{"formula": "Ru substituting for Co at the coincidence interface of Si-terminated CoSi2(111) with Ru(0001)", "case": "interfacial solute density of one atom per 0.86 nm², 7:13 surface cells in coincidence at 5.2°, ruthenium layer strained by 2% and 2%", "xc": "r²SCAN", "remark": "this method missed its lab check; an idealized interface, with no sites tried inside the Ru; the conductor would break within itself first", "Rice-Wang change in the work of separation per solute atom (negative if embrittling) (solute on the CoSi2 fracture surface) [eV]": 0.85, "change in the work of separation per area (solute on the CoSi2 fracture surface) [J/m²]": 0.16}